anatase TiO2 (space group I41/amd), Fe on Ti's site, net spin 5 μB at charge -1 and 4 μB at charge -2 by DD-r²SCAN → ε(1-/2-) − E_v 3.92 eV, E_c − ε(1-/2-) 0.05 eV
bixbyite indium sesquioxide (space group Ia-3), indium-site iridium, 6-fold O-coordinated In site, mean distance 2.18 Å, total magnetic moment 1 μB for q = +1 and 0 μB for q = 0 by DD-r²SCAN → ε(1+/0) − E_v 2.60 eV, E_c − ε(1+/0) 0.92 eV
alpha-Al2O3 (space group R-3c), Ca on Al's site next to F on O's site, in its lowest form at each charge by DD-r²SCAN (remark: not checked against measurements) → ε(0/2-) − E_v 9.00 eV, rate of change with pressure of E_T − E_V for the (0/-2) level 16 meV/GPa, pressure coefficient of the (0/-2) transition level relative to the conduction band, as depth below the CBM 34 meV/GPa
wurtzite gallium mononitride (space group P63mc), nitrogen-site oxygen next to a nitrogen vacancy, μ_tot(q = +1) = 1 μB, μ_tot(q = 0) = 0 μB by HISS (remark: this method missed its lab check) → ε(1+/0) − E_v 3.03 eV, E_c − ε(1+/0) 1.03 eV
platinum adatom on free-standing single-layer 1T-SnSe2 by rev-vdW-DF2 (remark: the adatom has sunk in, nearly as a split interstitial; such values missed their lab check) → ε(2+/1+) − E_v -0.29 eV, E_c − ε(2+/1+) 1.00 eV, (+2/+1) transition level referenced to vacuum -6.46 eV, ε(1+/0) − E_v 0.13 eV, E_c − ε(1+/0) 0.58 eV, (+1/0) transition level referenced to vacuum -6.04 eV
ordered Hf0.5Zr0.5O2 (space group Cmmm), zirconium-site palladium by HSE06 hybrid DFT (remark: less sure for a partly filled d or f shell; a charge may not be stable; the host's gap may be too narrow) → ε(0/1-) − E_v 2.28 eV, E_c − ε(0/1-) 3.08 eV, ε(1-/2-) − E_v 2.46 eV, E_c − ε(1-/2-) 2.90 eV
ordered AlSb0.5As0.5 (space group P-4m2), nitrogen in an interstitial position, alloy with an ordered atomic arrangement by G0W0@r²SCAN + r²SCAN+rVV10 relaxation energies (remark: a lower state may be missing; spin-orbit coupling matters here, and is left out; a charge may not be stable; not converged with the cell's size; not checked against measurements) → ε(2-/3-) − E_v 1.20 eV
h-BN (space group P63/mmc), interstitial H, net spin 0 μB at charge +1 and 1 μB at charge 0 by HISS (remark: one charge is never the lowest (negative U); this method missed its lab check) → ε(1+/0) − E_v 4.20 eV, E_c − ε(1+/0) 2.05 eV
w-aluminium nitride, aluminum-site technetium, total magnetic moment 4 μB for q = 0 and 5 μB for q = -1, metastable configuration at q = 0 by HSE06 hybrid DFT → ε(0/1-) − E_v 3.54 eV, E_c − ε(0/1-) 2.06 eV
luzonite-type Ga0.75Al0.25As, arsenic-site tin, alloy with an ordered atomic arrangement by r²SCAN with HSE06 band edges (remark: this method missed its lab check) → ε(0/1-) − E_v 0.43 eV, E_c − ε(0/1-) 1.24 eV
ordered Mg0.125Zn0.875Se (space group F-43m), magnesium-site cobalt, alloy with an ordered atomic arrangement by r²SCAN with HSE06 band edges (remark: not converged with the cell's size; a charge may not be stable; less sure for a partly filled d or f shell; the host's gap may be too narrow; this method missed its lab check) → ε(1+/0) − E_v 0.11 eV, E_c − ε(1+/0) 2.38 eV
cubic gallium monoarsenide, gallium-site gold, μ_tot(q = 0) = 2 μB, μ_tot(q = -1) = 1 μB by r2SCAN meta-GGA (remark: the spin is unsure; this method missed its lab check) → ε(0/1-) − E_v 0.32 eV, E_c − ε(0/1-) 0.64 eV [observed: GaAs (F-43m): defect level above the valence band = 0.4 eV (for Au, acceptor, Hall effect), defect level above the valence band = 0.397 eV (for Au, acceptor, substitutional, DLTS)]